r²SCAN predicts that barium manganese sulfide (Ba₂Mn₂S₅) (C2/m) has a stiffness matrix element C11 of 65.6 GPa, a stiffness matrix element C12 of 37.1 GPa, a stiffness matrix element C13 of 30.4 GPa, a stiffness matrix element C22 of 88.6 GPa, a stiffness matrix element C23 of 30.6 GPa and a stiffness matrix element C33 of 86.7 GPa. r²SCAN predicts that gadolinium gallium oxide (Gd₃GaO) (Pm3̄m) has a Gd–O nearest-neighbor distance of 2.38 Å and a Gd–Ga nearest-neighbor distance of 3.36 Å. r2SCAN+rVV10 gives strontium silver neptunium telluride (SrAgNpTe₃) (P2₁/m) a J_s of 0.24 T. r²SCAN gives the In-Ga-Sn compound InGaSn₃ (P2₁/m) a real dielectric function ε_1(633 nm) of -29 and an ε_2 at 633 nm of 26.